Simulation summary

Compound & Case & Theory & Remark & Result \\
\hline
am-InGaZnO$_{4}$ & O atom (neighbours Ga at 1.89 Å (which has 4 O), Ga at 2.04 Å (5 O), Zn at 2.08 Å (4 O), Zn at 2.16 Å (4 O); 3.71 Å from the defect) at an O vacancy (charge +2; the missing O was bonded to 1 Ga and 2 Zn; nearest metals Zn at 2.3 Å, Zn at 3.0 Å, Ga at 3.4 Å, Zn at 3.5 Å and Ga at 3.6 Å) & LAK ΔSCF on r²SCAN geometries & not checked against measurements; a learned potential made the glass; includes a lasting rearrangement of the glass; without the cell's charged background, about 0.2 eV higher per unit of positive charge & core-level O 1s binding-energy shift (relative to its element's mean in the defect-free film) 0.72 eV \\
monoclinic HfO2(010) between W(110) electrodes & O atom (bonded to 3 Hf at 2.04 to 2.33 Å and 1 W at 2.06 Å; 2.1 Å into the monoclinic HfO2(010) from the electrode's outer plane) in a stack & r²SCAN ΔSCF & atoms' shifts narrowly missed their lab check; one small model of the interface; the shift's zero is unsure by a few tenths of an eV & core-level O 1s binding-energy shift (relative to the mean line 3 to 5.5 Å from the metal in the monoclinic HfO2(010)) -0.21 eV \\